First-principles data

When Ca<sub>2</sub>Ir<sub>2</sub>In (100) [P4/mbm] (13.7 Å thick film) is calculated with r²SCAN+SOC (remark: doubtful: it includes the strain energy of another functional's geometry), the surface energy is 1.1 J m⁻². When the (010) surface of Cd4SSe3 [C2/m] (9.8 Å film) is calculated with MS0 (remark: doubtful: it includes the strain energy of another functional's geometry), the surface energy is 0.6 J m⁻².